Within DFT (PBE), the (100) surface of SrCdGeTe4 (P-42m) (12.6 Å film) is found to have an average nearest-neighbor distance ⟨d_NN⟩ of 2.784 Å, an extent of the slab's atomic coordinates along the surface normal of 11.54 Å and a shortest interatomic distance of 2.619 Å.